First-principles data

| Compound | Symmetry | Method | Rigidity modulus [GPa] | Modulus of elasticity [GPa] |
|---|---|---|---|---|
| Al1 Nd1 Ni1 | P-62m | r2SCAN | 37 | 97 |
| Br1 I6 Rb3 Zr2 | C2/c | r2SCAN+rVV10 | 9 | 23 |
| Ni3 O8 Zn2 | R-3m | r2SCAN+U | 55 | 147 |
| Sr3GeN3 | R-3 | r2SCAN | 42 | 105 |
| Lu1 N4 Pa3 | P4/nmm | PBEsol | 102 | 266 |
| Ca2 Co3 O8 | P2/c | r2SCAN+U | 62 | 162 |
| HgIn2GaSnP5 | P21 | r2SCAN+rVV10 | 36 | 93 |
| Co1 Nb1 Si1 | Pnma | r2SCAN | 141 | 353 |
| Hf2 N4 Y1 Zr1 | P21/m | r2SCAN | 159 | 390 |
| Mg3In4Al3SnSbN12 | P1 | r2SCAN | 75 | 194 |
| Re2Au5Al2Si2 | I4/mmm | r2SCAN | 71 | 189 |
| B8 Ba23 O24 P8 Pb1 | P3m1 | r2SCAN | 28 | 71 |
| Hf2 Ir1 Re1 | P4/mmm | r2SCAN | 108 | 280 |
| As2 O7 W1 | P21/c | r2SCAN | 54 | 137 |
| Hf1 Os4 Sc2 Ta1 | R-3m | r2SCAN | 121 | 309 |
| In2 O6 Zn3 | P21/m | r2SCAN | 42 | 116 |
| Fe1 Li2 O2 | Immm | r2SCAN+U | 50 | 128 |
| Al24 Ge4 O48 Tc1 Zr1 | P2 | r2SCAN | 103 | 262 |
| F8 O5 Sc6 | Cm | r2SCAN+rVV10 | 14 | 39 |
| Mg2SnSiP4 | Pc | r2SCAN+rVV10 | 32 | 85 |
| Cu4 P2 Rb1 | R-3m | r2SCAN | 30 | 78 |
| Co3 Ge1 Ni3 P2 | P-62m | LDA | 70 | 192 |
| B2 C2 Gd1 | P4/mbm | r2SCAN | 131 | 316 |
| Cs2 Cu1 P2 Y1 | P-4m2 | r2SCAN+rVV10 | 13 | 34 |